r2SCAN+rVV10 run on BeZn2Te3 [Imm2, orthorhombic], (100) facet, 10.4 Å film finished: electron affinity = 3.28 eV
BEEF-vdW run on SrCaZn2Si2 [P-3m1, trigonal], (11-20) facet, 10.5 Å film finished: electron affinity = 3.67 eV
sX-LDA run on CsKNa2Te2 [P-3m1, trigonal], (10-10) facet, 13.9 Å film finished: electron affinity = 2.86 eV
r2SCAN run on ordered Mg0.8Zn0.2Se [R3m, rhombohedral], (11-20) facet, 4.1 Å film finished: electron affinity = 3.09 eV
HSE06+D3(BJ) run on ErSCl [Pmmn, orthorhombic], sheet, 1 layer finished: electron affinity = 3.78 eV
HSE06 run on WAlO4 [C2/m, monoclinic], (110) facet, 9.7 Å film finished: electron affinity = 3.84 eV
rev-vdW-DF2 run on Ga2Te5 [Cmc2_1, orthorhombic], sheet, 2 layers (remark: doubtful) finished: electron affinity = 4.31 eV
HSE06 run on InGa2AlSe6 [C2/c, monoclinic], (001) facet, 9.8 Å film finished: electron affinity = 4.51 eV
SOGGA run on SnAt2, sheet finished: electron affinity = 3.98 eV
r2SCAN+D3(BJ)-ATM run on CuB2C8N8 [C2/m, monoclinic], sheet, 1 layer finished: electron affinity = 7.40 eV
r2SCAN+rVV10 run on HfGeO4 [P2_12_12, orthorhombic], (010) facet, 10.0 Å film finished: electron affinity = 3.21 eV
LDA+U run on MnPt3O8, Cr substituting for Pt in a sheet, 1 in 9 finished: electron affinity = 7.34 eV
LDA run on CaAuAs [P63mc], (11-20) surface, 11.0 Å film finished: electron affinity = 3.82 eV
r2SCAN+SOC run on Tl2ZnF4 [I4/mmm, tetragonal], (100) facet, 10.3 Å film finished: electron affinity = 2.95 eV
TASK run on Ag2GeSiS4 [Pmn2_1, orthorhombic], (110) facet, 10.3 Å film finished: electron affinity = 2.91 eV
r2SCAN run on Sb2AsSe2 [C2/m, monoclinic], sheet, 2 layers finished: electron affinity = 3.83 eV
r2SCAN run on LaCoN3 [P-1], (100) surface, 8.1 Å film finished: electron affinity = 2.27 eV
r2SCAN run on K2Li2SnTe4 [Fmm2, orthorhombic], (110) facet, 8.6 Å film finished: electron affinity = 4.03 eV
mBEEF run on Cu2TeCl6 [R-3, rhombohedral], sheet, 2 layers finished: electron affinity = 4.40 eV
r2SCAN+SOC run on Rb4PtAs2 [R-3m, rhombohedral], (11-20) facet, 14.5 Å film finished: electron affinity = 2.10 eV
HSE06 run on MgCd2Hg2S5 [I-4m2, tetragonal], (100) facet, 8.3 Å film finished: electron affinity = 4.16 eV
r2SCAN run on SrLa2SnO6 [P21/c], (001) surface, 6.0 Å film finished: electron affinity = 2.63 eV
r2SCAN+D3(BJ) run on AsP [R-3m, rhombohedral], sheet, 1 layer (remark: doubtful) finished: electron affinity = 3.70 eV
HISS run on YInO3 [Pnma, orthorhombic], (100) facet, 11.6 Å film finished: electron affinity = 3.14 eV
LDA run on Cs2Ga2As2O, (110) film, about 8 Å thick (on the ordered crystal's own axes) finished: electron affinity = 2.12 eV
MS-B86bl run on SiS [Cmc2_1, orthorhombic], sheet, 4 layers (remark: doubtful: the cells may differ in a second way, such as a distortion that only some of them made, so their differences needn't come from the stated change) finished: electron affinity = 4.42 eV
r2SCAN run on Ra2TeF2 [I4/mmm, tetragonal], (100) facet, 4.4 Å film finished: electron affinity = 1.29 eV
HISS run on InSb3S2Te4 [P1, triclinic], sheet, 2 layers finished: electron affinity = 4.94 eV
HSE06 run on Cs2IrFCl5 [I4mm, tetragonal], (100) facet, 14.2 Å film finished: electron affinity = 5.81 eV
optB88-vdW run on Li2O [P4_2/mnm, tetragonal], (001) facet, 10.7 Å film finished: electron affinity = 1.80 eV
r2SCAN+rVV10 run on LiYS2 [I4_1/amd, tetragonal], (101) facet, 9.7 Å film finished: electron affinity = 3.33 eV
r2SCAN run on In2GaAl2As5 [C2, monoclinic], (100) facet, 18.5 Å film finished: electron affinity = 3.56 eV